1. EuZnSn in P6_3mc, hexagonal: r2SCAN+rVV10 formation energy from the elements -0.65 eV/atom